Computed values

formula & space group & functional & result & measured \\
\hline
ordered NaIn0.5Al0.5Te2 & I-42m, #121 & r²SCAN+rVV10 & density 4.86 g/cm³; energy above competing phases 2 meV/atom; cohesive energy 3.10 eV/atom & - \\
NaBa3SiSb & Pmn2_1, #31 & r²SCAN+rVV10 & density 4.42 g/cm³; energy above competing phases 30 meV/atom; cohesive energy 3.32 eV/atom & - \\
Pt4BeZn2 & P4/mmm, #123 & DFT (r2SCAN) & density 15.59 g/cm³; energy above competing phases 73 meV/atom; cohesive energy 4.75 eV/atom; states at Fermi level 0.27 per eV per atom & - \\
YAl & Cmcm, #63 & DFT (r2SCAN) & density 3.88 g/cm³; energy above competing phases 13 meV/atom; cohesive energy 4.32 eV/atom; states at Fermi level 0.63 per eV per atom & density 3.921 g/cm³ (X-ray density) \\